Calculations on a (010)-oriented surface of In2AlAs2Sb (Imm2) (8.6 Å film) with DFT-PBEsol yield an average nearest-neighbor distance ⟨dNN⟩ of 2.594 angstrom, a separation of the film's two opposite outermost atomic planes of 7.153 angstrom and a shortest interatomic distance of 2.509 angstrom.
With PBE+D3(BJ), we obtain for a sheet of InGaSSe (R3m) (2 layers) an average nearest-neighbor distance ⟨dNN⟩ of 2.508 angstrom, a z_max − z_min of the atomic positions of 13.05 angstrom and a mean spacing of neighbouring layers of 8.033 angstrom.